DFT results

According to r²SCAN, CuIn2 in Fm-3m, no. 225 has a bulk modulus of 70 GPa. According to r2SCAN+rVV10, TlSnBrF2 in P21/m has an electrons per atom (filled shells, Sn 5p) of 1.0, a band centre from the valence band top (filled shells, Sn 5p) of -3.48 eV, an electrons per atom (filled shells, Br 4p) of 5.4, a band centre from the valence band top (filled shells, Br 4p) of -1.59 eV, an electrons per atom (filled shells, F 2p) of 5.6 and a band centre from the valence band top (filled shells, F 2p) of -4.54 eV.